Simulation summary

Crystal	Space group	Case	Method	Remark	Trapping energy [eV]
ordered Mg0.5Zn0.5O	R-3m	small electron polaron	r²SCAN	no self-trapped carrier was found	0.00